Calculated properties

## SnC3Si12 (I-4m2)
PBE results
remark: doubtful: it includes the strain energy of another functional's geometry
alloy formation enthalpy from the P-4m2 parent compounds SnSi3 and CSi3: 134.9 meV per atom